formula, system, functional, remark, result
CoCl2(10-14) with one added CoCl2 unit, "reaction Co* + 2 Cl* + 2 H(Me2amd)(g) → Co(Me2amd)2(g) + 2 HCl(g) (Me2amd = N,N'-dimethylacetamidinate) at the added Co atom (originally bonded to 4 Cl), 1.49 nm² cell", HSE06-D3(BJ)//r2SCAN+rVV10, r2SCAN+rVV10 missed its lab check on which materials etch; another spin state is close in energy, ΔE_overall per atom removed 2.38 eV
Ru(0001) with no preadsorbed species, "band of the antisymmetric deformation of CH3 bonded to O (2 modes per cell) at the reacting site before the step OMe* + H* → MeOH (earlier: MeOH dissociates at a bond to H), supercell cross-section 1.0 nm²", rev-vdW-DF2, such values missed their lab check in r2SCAN+rVV10, mean harmonic wavenumber weighted by IR intensity 1419 1/cm
a-Si3N4 with 4.3 NH2/nm² and 4.3 NH/nm², "reaction N-H* + SiMe2(nOct)(NMe2) → N-SiMe2(nOct)* + HNMe2 (SiMe2(nOct)(NMe2) = (dimethylamino)dimethyl(octyl)silane), in-plane cell area 2.33 nm², pressure of the gas 10 Pa", transition-state theory on optB88-vdW//r2SCAN+rVV10, r2SCAN+rVV10 missed its lab check on sticking probabilities; its edge-sharing tetrahedra may be unusually reactive; one patch of a glass that a learned potential made; the slab has a lower form, activation energy for reaction out of the adsorbed state from the Arrhenius equation at 250 °C 1.45 eV; log10 of the rate constant from the adsorbed state in s⁻¹ at 250 °C -2.7; log10(k_rev/s⁻¹) at 250 °C -4.9; log10 of the probability of reaction per gas-surface collision at 250 °C -11.0
polar orthorhombic (Pca21) Hf0.5Zr0.5O2, "(111) film at +1% biaxial strain, one quasi-random Hf16Zr16O64 cell, uniform polarization reversal with the polar and spacer layers swapping roles", DFT (PBEsol), not checked against measurements; another path to the same state is lower, ferroelectric switching barrier 83.2 meV per formula unit